At the transition-state theory on PBEsol with r²SCAN+rVV10's prefactor level, Ni/Al(110) (single adatom) (remark: the same calculation in r2SCAN+rVV10 missed its lab check on barriers; the adatom is metastable, as it's lower once it enters or rearranges the surface; the prefactor is assumed, and may be tenfold off) shows a rate per path of exchange with a surface atom (25 °C) of 140000 s⁻¹, a rate per path of exchange with a surface atom (100 °C) of 4.3e+06 s⁻¹, a rate per path of exchange with a surface atom (250 °C) of 2.3e+08 s⁻¹ and a rate per path of exchange with a surface atom (400 °C) of 2e+09 s⁻¹.